DFT results

Cs₂NbClI₅ (I4mm), F atom occupying a Cl lattice site, on 1 of 4 sublattice sites / PBEsol / substitution energy -1.88 eV
Ca2Ag (I4/mmm), Li substituting for Ag, 1 in 9 / HSE06 / substitution energy 0.56 eV
ZrSn₃SSe₇ (P1), N atom occupying a Se lattice site (site 1 of 7), on 1 of 14 sublattice sites / rVV10 / substitution energy 1.28 eV
SnGe₅Si₈ (Imm2), P atom occupying a Ge lattice site (site 3 of 5), on 1 of 10 sublattice sites / PBEsol (remark: doubtful) / substitution energy 0.34 eV
IrIn₃ (P4₂/mnm), Ag atom occupying an In lattice site (8-fold site), on 1 of 24 sublattice sites / BEEF-vdW (remark: doubtful: it includes the strain energy of another functional's geometry) / substitution energy -0.09 eV
Mg₄LaCu (P6̄2m), Ca atom occupying a Mg lattice site (next to 2 Cu, 2 La and 8 Mg), on 1 of 24 sublattice sites / HSE06 / substitution energy 0.65 eV
In₃Ga₂AlAs₆ (Pmm2), Ge atom occupying a Ga lattice site, on 1 of 4 sublattice sites / LDA (remark: doubtful) / substitution energy 1.07 eV
Y₂CrMoCSi₂ (Cm), vanadium atom occupying a Cr lattice site, on 1 of 4 sublattice sites / r²SCAN / substitution energy -0.69 eV
AlBP₂ (Pmn2₁), Ga atom occupying an Al lattice site, on 1 of 8 sublattice sites / r²SCAN+D4 / substitution energy 0.31 eV
BaLaAl2O6 (Fm-3m), Sc substituting for La, 1 in 4 / optB86b-vdW (remark: doubtful: it includes the strain energy of another functional's geometry) / substitution energy 2.16 eV
chalcopyrite CuInTe₂, Mo atom occupying an In lattice site, on 1 of 8 sublattice sites / HSE06 / substitution energy 2.74 eV
rock salt GaTe, Ge atom occupying a Ga lattice site, on 1 of 27 sublattice sites / LDA (remark: doubtful: it includes the strain energy of another functional's geometry) / substitution energy 0.32 eV
zinc blende BeSe (F4̄3m), Bi atom occupying a Se lattice site, on 1 of 27 sublattice sites / BEEF-vdW / substitution energy 4.18 eV
LaNi₆Cu₆ (C2/m), Co atom occupying a Ni lattice site (12-fold site), on 1 of 12 sublattice sites / PET-OMat-S (machine-learned potential) / substitution energy 0.47 eV
D019 MoCo₃, Al atom occupying a Mo lattice site, on 1 of 6 sublattice sites / PBEsol / substitution energy -0.40 eV
Pb₃O₄ (Pbam), Mg atom occupying a Pb lattice site (site 1 of 2), on 1 of 12 sublattice sites / PBEsol / substitution energy -1.19 eV